First-principles data

crystal	symmetry	case	method	result	experimental value
MoP	P-6m2, #187	-	DFT-r2SCAN	unit-cell parameter a 3.236 Å; lattice constant c 3.180 Å; volumetric mass density 7.309 g/cm³; mean nearest-neighbour (NN) spacing 2.453 Å; shortest bond length from P to its first coordination sphere 2.453 Å; maximum distance from P to its first-shell neighbors 2.453 Å	a = 3.23, c = 3.2 Å (WC type), density = 7.5 g/cm³
Ga2InP3	I-4m2, #119	-1.2% biaxial strain in the (001) plane	DFT-PBEsol	min. optical phonon freq. at Γ (imag. as negative) 70.01 1/cm; average κL at room temperature 45.14 W/m·K; lattice thermal conductivity perpendicular to the c axis at room temperature 50.81 W/m·K; κl,avg (300 K, no isotope scattering) 47.23 W/m·K	-